DFT results

Within DFT-PBE, a neutral Sc-on-In antisite defect (site 2 of 3) in ScInN2 [Amm2, No. 38] (24-atom cell) is found to have a mean outward shift of the defect site's first shell of neighbours of -0.050 Å and a largest shift of a host atom of 0.075 Å.